Calculated properties

formula & space group & theory & mean density of states in a window of roughly ±0.2 eV centred on E$_F$ [states/eV per atom] & Fermi-surface average of v$_F$ [10⁵ m/s] \\
\hline
InAg & P6$_3$/mmc, no. 194 & HSE03 & 0.419 & 10.97 \\